Calculated properties

compound; space group; case; method; remark; result; lab value
As2O5; No. 15; -; r²SCAN; -; "density 4.79 g/cc; formation energy with respect to competing phases 80 meV per atom; cohesion energy 3.98 eV per atom"; "As2O5 (P212121): cohesive energy 4.32 eV per atom; As2O5 (phase not stated): density 4.32 g/cm³ (described as amorphous powder)"
Mg2HfTa6O11; P-3m1; (0001) surface; r²SCAN; -; surface energy γ 1.75 J m⁻²; -
L12 Pt3Pb (221); No. 221; -; r2SCAN+rVV10; -; surface energy γ 1.53 J m⁻²; -
PaUAs4 (001); No. 51; -; RPBE; -; "DFT (RPBE) adsorption energy for H* 0.32 eV; E_ads of CO (RPBE) -0.46 eV; ΔE(*H) − ΔE(*CO) (GGA-RPBE) 0.79 eV"; -
Si: the Si(001) surface with 1 Ge and 3 O added, and 1 Si removed, structure 31ef45; -; -; PBEsol; -; total energy change from the initial state -4.97 eV; -
Ra3BiN (211); No. 221; -; r2SCAN+rVV10; -; surface energy γ 0.54 J m⁻²; -
BaNi2Si2; I4/mmm; (105) surface, no spin; r2SCAN+rVV10; perhaps lowered by a distortion; surface energy γ 1.17 J m⁻²; -
K2H7F9; No. 1; -; r2SCAN+rVV10; -; "density 1.84 g/cc; formation energy with respect to competing phases 19 meV per atom; cohesion energy 3.50 eV per atom"; -